Computed values

According to MEAM (force field), the (110) surface of CoTi (Pm-3m) (6.2 Å film) has a surface energy of 2.86 J/m2.

At the DFT-r2SCAN level, Sn substituting for In (site 2 of 2) in ScInO3 (R-3) (12.5% Sn) shows a unit cell dimension a of 5.489 Å, a unit-cell edge length c of 15.24 Å, an average distance from the dopant site to its 6 nearest neighbors of 2.152 Å and a per-atom volume change ΔV/V0 of 0.792 %.

At the HSE06@PBE level, a two-dimensional crystal of BiSbS3 shows a calculated Eg of 1.74 eV.

At the DFT-PBE level, a (110) surface slab of PtNiZn2 (film thickness ca. 9 Å, Miller indices {101} referred to the underlying tetragonal lattice) shows a work function of 4.84 eV.

According to DFT-r2SCAN, Hf3Nb5C2N6 (Amm2, #38) has an atomic volume of 11.2 A^3/atom.

According to DFT-PBE, a neutral H interstitial in Ga2PSb (R3m) (28-atom cell, from the pure elements) has a formation enthalpy of 1.07 eV.

According to DFT-r2SCAN, lanthanum replacing thorium in ThPt2 (Fd-3m, #227) (1/8 substitution) has a unit cell dimension a of 7.801 Å, an average distance from the dopant site to its 16 nearest neighbors of 3.274 Å and a per-atom volume change ΔV/V0 of 0.028 %.

At the vdW-DF level, MoSSe (Cm, #8) (remark: doubtful: it includes the strain energy of another functional's geometry) shows a ΔHf of -0.71 eV/atom.

At the DFT-PBEsol level, a neutral zirconium-on-silicon antisite defect (next to 2 Hf, 5 Si, 2 Ti and 1 Zr) in HfZrTi2Si8 (C222, #21) (36-atom supercell) shows a mean radial displacement of the defect's first coordination shell (positive outward) of 0.069 Å and a maximum host-atom displacement of 0.195 Å.

According to PW91, Ta2NbC3 (001) (I4/mmm, #139) (slab thickness = 13.4 Å) has a work function of 3.58 eV.

According to revPBE, TiWO5 (100) (Pmn21, #31) (slab thickness = 5.7 Å) has a calculated Eg^dir of 2.488 eV.

At the DFT-PBEsol level, Zr2AlN MAX phase (10-10) (slab thickness = 14.0 Å) shows a work function of 3.84 eV.

As measured, InN (wurtzite, P63mc) has a bulk modulus of 139 GPa (X-ray). According to PBEsol+D3(BJ), zinc-blende indium mononitride has a bulk elastic modulus of 144 GPa.

At the PBE+D3(BJ) level, ZrPbPBr (Pmn21, #31) shows a unit cell dimension a of 3.558 Å, a b of 9.043 Å, a unit-cell edge length c of 6.114 Å, a mass density of 6.910 g/cc, a mean nearest-neighbor separation of 2.660 Å and a mean interlayer distance of 9.043 Å.

According to vdW-DF2, a two-dimensional crystal of 3R-molybdenum(IV) sulfide (R3m, #160) (thickness of 2 layers) has a directional harmonic mean hole mass ⟨1/mh*⟩⁻¹ of 1.052 m₀.

At the DFT-r2SCAN level, B substituting for Zn (site 3 of 5) in 15R-ZnS (R3m) (6.67% B) shows a unit cell dimension a of 3.797 Å, a unit-cell edge length c of 45.93 Å, an average distance from the dopant site to its 4 nearest neighbors of 1.976 Å and a per-atom volume change ΔV/V0 of -2.334 %.

At the DFT-PBEsol level, HfTa3O8 (Pmmm, #47) shows a calculated Eg of 0.00 eV.

According to PET-OMat-S (machine-learned potential), scandium replacing niobium in TaNbS2Se2 (P-6m2, #187) (1/4 substitution) (remark: doubtful: it includes the strain energy of another functional's geometry) has a substitutional energy of -0.43 eV.

At the SCAN level, W2S5O (I4/mmm) (remark: doubtful: it includes the strain energy of another functional's geometry) shows a mixing enthalpy with respect to Pm-3m WO3 and Pm-3m WS3 of 44.63 meV atom⁻¹.

According to DFT-PBEsol, a neutral H interstitial in BaMg4Si3 (P4/mmm) (32-atom cell) has a density of electronic states g(E) within roughly 0.4 eV on either side of the Fermi level of 0.197 states/eV per atom.

At the DFT-PBEsol level, HfZrTi2O8 (C222, #21) shows a mass density of 5.389 g/cc, a mean nearest-neighbor separation of 1.979 Å, a unit cell dimension a of 5.491 Å, a b of 10.08 Å, a unit-cell edge length c of 5.492 Å and a mean nearest-neighbour (NN) distance of zirconium for a coordination number of 6 of 2.071 Å.

According to DFT (LDA), a (001) slab of GaBi (gallium bismide) (P4/nmm, #129) (slab thickness = 9.4 Å) has a work function of 4.65 eV.

At the LAK level, a neutral C interstitial in YB6 (Pm-3m) (28-atom cell, Y-rich) (remark: doubtful: it includes the strain energy of another functional's geometry) shows a formation enthalpy of 3.47 eV.

At the HSEsol level, a sheet of NiSnBr6 (R3) (2 layers) shows a maximum local spin moment of 1.578 μ_B.

According to DFT-PBEsol, AuCuAl4 (I422, #97) has a density of electronic states g(E) within roughly 0.2 eV on either side of the Fermi level of 0.361 states/eV per atom.

As measured, Au (fcc, Fm-3m) has a mean surface energy of 1.4 J/m². At the r2SCAN+D4 level, the (311) surface of Au (Fm-3m) (3.7 Å film) (remark: doubtful: it includes the strain energy of another functional's geometry) shows a surface energy of 1.30 J/m2.

At the SevenNet-0 (machine-learned potential) level, ScAlGa6O12 (P1, #1) shows a ΔHf of -2.20 eV/atom.

According to DFT-PBEsol, PdAg2 (001) (Immm, #71) (slab thickness = 4.3 Å) has a DOS at EF of 0.374 states/eV per atom.

At the PET-MAD-S 1.6+D3(BJ) (machine-learned potential) level, Bi substituting for Ge (site 1 of 2) in Si5C2Ge3 (C2) (1 in 9) shows a substitutional energy of 1.78 eV.

According to PET-MAD-S 1.6 (machine-learned potential), Si2CGe (100) (Pmn21, #31) (slab thickness = 8.2 Å) has a surface energy of 0.69 J/m2.

According to DFT-PBEsol, CdZn4Se3Te2 (11-20) (R3m, #160) (slab thickness = 8.3 Å) has a calculated Eg^dir of 1.648 eV.

At the r2SCAN+rVV10 level, ZrGa3 (I4/mmm, #139) shows a density of electronic states g(E) within roughly 0.2 eV on either side of the Fermi level of 0.258 states/eV per atom and an average electron speed at the Fermi level of 7.907 10⁵ m/s.